Computed values

NbNiAl2 (space group I-4m2), (100) surface, 5.7 Å film by PBEsol → surface energy 2.09 J/m²
GdInO₃ (gadolinium indate) (space group C2/m) by PBE → lattice constant a 12.40 Å, lattice constant b 3.438 Å, lattice constant c 7.278 Å, density 7.107 g/cm³, mean distance to the nearest neighbour 2.175 Å, β of the conventional cell 105.4 °
ordered GaSe₀.₅S₀.₅ (space group P3̄m1), 2D sheet, 3L by PBE+D3(BJ) (remark: doubtful) → ionization potential 5.68 eV
IrPdSi₂ (100) surface (space group Pmn2₁), 3.5 Å thick film by LDA (remark: doubtful: it includes the strain energy of another functional's geometry) → surface energy 1.91 J/m²
TiC (titanium monocarbide) (space group P6₃/mmc), (0001) surface plane, 17.2 Å thick film by PW91 (remark: doubtful: it includes the strain energy of another functional's geometry) → surface energy 1.75 J/m² [measured: TiC (Fm-3m): mean surface energy 1.19 J/m² (face)]
ordered KSnAs₀.₅Sb₀.₅ (112̄0) surface (space group P3m1), 4.3 Å thick film by PBE → mean distance to the nearest neighbour 2.930 Å, distance between the film's outermost nuclei 2.936 Å, shortest distance between two atoms 2.595 Å
W2SeTe3 (space group Pm), Bi substituting for Te (site 1 of 6), 1 in 12 by PBE+D3(BJ) → density of states within about 0.4 eV of the Fermi level 0.330 states/eV per atom
VGeH (space group P6̄m2) by AM05 → computed band gap 0.00 eV